{"formula": "Mg4Ce2PtCu", "sg": "Pm, no. 6", "xc": "GGA-PBEsol", "volume per atom [Å³/atom]": 22}
{"formula": "Ti2AlN MAX phase", "case": "Sb_Ti center, 1 in 16", "xc": "optB86b-vdW", "electronic density of states near the Fermi level (within about 0.4 eV) [states/eV per atom]": 0.461}
{"formula": "Y2OBr2", "case": "free-standing 2D crystal", "xc": "r²SCAN", "E_vac − E_CBM [eV]": 4.1}
{"formula": "MgIr2Zn6", "sg": "R-3m, no. 166", "case": "(11-20) face, 14.6 Å film", "xc": "HSE", "E_vac − E_F [eV]": 3.8}
{"formula": "La9Al3N2", "sg": "P-3m1, no. 164", "case": "Ga_Al center (site 2 of 2), 1 in 6", "xc": "r2SCAN+SOC", "electronic density of states near the Fermi level (within about 0.4 eV) [states/eV per atom]": 0.807}
{"formula": "ordered Ba0.5Sr0.5AgP", "sg": "P-3m1, no. 164", "case": "S_P center, 1 in 8", "xc": "PET-OMat-S+D3(BJ) (machine-learned potential)", "ΔE_sub [eV]": -0.8}
{"formula": "Hf2InN", "sg": "P63/mmc, no. 194", "case": "Nb_Hf center, 1 in 16", "xc": "vdW-DF2", "electronic density of states near the Fermi level (within about 0.4 eV) [states/eV per atom]": 0.369}
{"formula": "Sc3RuAl3Sn2", "sg": "P-62m, no. 189", "case": "(10-10) face, 12.0 Å film", "xc": "r²SCAN", "electronic density of states near the Fermi level (within about 0.2 eV) [states/eV per atom]": 0.403}
{"formula": "4H-carborundum", "sg": "P63mc, no. 186", "xc": "HSE", "computed max. energy gap near E_F [eV]": 3.146, "computed HOMO-LUMO energy gap ΔE_HL [eV]": 3.146, "measured": "band gap 3.2 eV (4H, indirect)"}
{"formula": "Sc5Sb4S", "sg": "I4/mmm, no. 139", "case": "(100) face, 4.0 Å film", "xc": "r²SCAN", "electronic density of states near the Fermi level (within about 0.2 eV) [states/eV per atom]": 0.418}
{"formula": "Sc4InSnC2", "sg": "P-6m2", "case": "(11-20) surface, 6.6 Å film", "xc": "r²SCAN", "E_vac − E_F [eV]": 2.8}
{"formula": "MnPd2O6", "sg": "P-31m, no. 162", "xc": "r2SCAN+rVV10", "hole effective mass (harmonic mean over directions) [m₀]": 3.012, "shear modulus (VRH average) [GPa]": 52.69, "VRH Young's modulus [GPa]": 130.5, "elastic stiffness constant C11 [GPa]": 353.8, "elastic stiffness constant C12 [GPa]": 90.75, "elastic stiffness constant C13 [GPa]": 30.63}
{"formula": "Cd3Hg2ZnTe6", "sg": "Pm, no. 6", "xc": "optB88-vdW", "computed max. energy gap near E_F [eV]": 0.213, "computed HOMO-LUMO energy gap ΔE_HL [eV]": 0.213}
{"formula": "BiSBr (bismuth thiobromide)", "sg": "P21/m, no. 11", "case": "v_S (q = 0) center, 24-atom cell", "xc": "rVV10", "computed max. energy gap near E_F [eV]": 1.047, "computed HOMO-LUMO energy gap ΔE_HL [eV]": 1.047, "measured": "undoped BiSBr (Pnma): optical gap 1.96 eV (optical absorption)"}
{"formula": "fluorite-type PtSn2", "xc": "SOGGA", "electronic density of states near the Fermi level (within about 0.4 eV) [states/eV per atom]": 0.366}
{"formula": "ZnCdHgS3", "sg": "Cc, no. 9", "xc": "r2SCAN+D3(BJ)-ATM+SOC", "electron effective mass [m₀]": 0.14}
{"formula": "TiNiSi2", "sg": "P4/nmm", "case": "(100) surface, 10.7 Å film", "xc": "r2SCAN+rVV10", "surface formation energy [J m-2]": 2.4}
{"formula": "Y5Ir4In", "sg": "P4/mmm, no. 123", "case": "(110) face, 7.1 Å film", "xc": "N12", "remark": "doubtful: it includes the strain energy of another functional's geometry", "surface formation energy [J m-2]": 1.4}
{"formula": "NbNiB", "sg": "P-62m, no. 189", "case": "Hf_Nb center, 1 in 9", "xc": "r2SCAN+SOC", "remark": "doubtful: it includes the strain energy of another functional's geometry", "ΔE_sub [eV]": -0.2}
{"formula": "AgInSeO5", "sg": "C2/c", "case": "neutral Se vacancy, 32-atom cell", "xc": "r²SCAN", "average outward displacement of the defect's nearest neighbors [Å]": 0.314, "maximum displacement of a host atom from its unrelaxed position [Å]": 1.464}
{"formula": "SrBi2O6", "sg": "P63/mcm, no. 193", "case": "(10-11) face, 6.6 Å film", "xc": "GGA-PBEsol", "average distance from each atom to its closest neighbor [Å]": 2.085, "distance between the top and bottom atomic planes of the slab [Å]": 6.176, "minimum distance between any two atoms [Å]": 1.950}
{"formula": "Ca3Zr3Te3S2O16", "sg": "P1", "case": "far pair", "xc": "r²SCAN", "pairwise interaction energy ΔE_int (positive = repulsive) [eV]": -0.082}
{"formula": "Mo2Ni", "sg": "I4/mcm, no. 140", "case": "(101) face, 5.5 Å film", "xc": "GGA-PBEsol", "surface formation energy [J m-2]": 3.1}
{"formula": "SrCuNiF6", "sg": "C2", "case": "(100) surface, 10.8 Å film", "xc": "r2SCAN+rVV10", "surface formation energy [J m-2]": 0.7}
{"formula": "post-perovskite calcium iridate", "xc": "GAM", "spin polarization P close to the Fermi level [%]": -27.18}
{"formula": "HfAuCuIn", "case": "thin (110)-oriented layer, about 9 Å thick, with Ag for the outermost Cu", "xc": "LDA", "electronic density of states near the Fermi level (within about 0.2 eV) [states/eV per atom]": 0.465}
{"formula": "LaBSiO5", "sg": "P31", "xc": "HSE", "computed max. energy gap near E_F [eV]": 7.092, "computed HOMO-LUMO energy gap ΔE_HL [eV]": 7.092}
{"formula": "NaBaNb2O6", "sg": "Cmmm, no. 65", "case": "Nb_i (q = 0) center, 30-atom cell", "xc": "MS-PBEl", "electronic density of states near the Fermi level (within about 0.4 eV) [states/eV per atom]": 0.238}
{"formula": "Nb6WRh", "sg": "I4/mmm, no. 139", "case": "(100) face, 11.4 Å film", "xc": "r2SCAN+SOC", "computed band gap E_g [eV]": 0.0}
{"formula": "Ca2CuN2", "sg": "I4/mmm", "case": "Ag substituting for Cu, 1 in 9", "xc": "r²SCAN", "lattice constant a [Å]": 3.529, "lattice parameter c [Å]": 12.39, "mean distance between the dopant and its 2 nearest neighbours [Å]": 2.019, "ΔV/V (per-atom volumes) [%]": 0.745}
{"formula": "RuIr", "sg": "I41/amd, no. 141", "case": "(110) face, 8.1 Å film", "xc": "GGA-PBEsol", "surface formation energy [J m-2]": 3.4}
{"formula": "Pd15AuIn4", "sg": "P4/mmm, no. 123", "case": "Au_In (q = 0) center (site 2 of 2), 40-atom cell, from the pure elements", "xc": "SG4", "remark": "doubtful: it includes the strain energy of another functional's geometry", "formation enthalpy [eV]": 1.7}